1. CH3CH2CH2C adsorbed on Ru(0001): rev-vdW-DF2 shortest adsorbate-to-substrate C–Ru bond distance 2.02 Å, r_max(C–C), adsorbate-internal bonds 1.54 Å